First-principles data

* AlTi$_{2}$NbN$_{4}$ [R3m, No. 160], constrained to the CrTi$_{2}$NbN$_{4}$ lattice: TASK computed band gap 0.00 eV
* Ti$_{3}$W$_{2}$Rh [P4/mmm, No. 123]: r²SCAN computed band gap 0.00 eV
* Pb$_{7}$SnS$_{6}$Se$_{2}$ [C2/m, No. 12], -1.5% biaxial strain in (100), no Poisson relaxation: GW (G0W0 from r²SCAN) computed band gap 0.28 eV
* cubic CaSiO3 perovskite [Pm-3m], -3% uniaxial strain along [001]: DD-RSH-CAM computed band gap 7.58 eV
* In2B2NAs3 [Amm2], at 9 GPa: HSEsol computed band gap 0.00 eV
* ST12 silicon: B1WC computed band gap 1.86 eV; vs observed: Si (cubic, Fd-3m): band gap = 1.11 eV
* Li$_{3}$Y$_{3}$Pd$_{2}$PtSi$_{3}$ [Cm, No. 8], ordered Imm2 structure: HSE06 computed band gap 0.96 eV
* Cs$_{2}$RbAsF$_{6}$ [Fm$\bar{3}$m, No. 225]: DD-r²SCANH computed band gap 8.03 eV